Calculated properties

[r²SCAN] amorphous InGaZnO4 generated with a cooling rate of 3 K/ps, Ga atom (bonded to 4 O at 1.79 to 1.98 Å), quenched structure 4, no defects (remark: such values missed their lab check; a learned potential made the glass): ⁷¹Ga NMR quadrupolar coupling parameter C_Q = 34.8 MHz, EFG tensor asymmetry = 0.66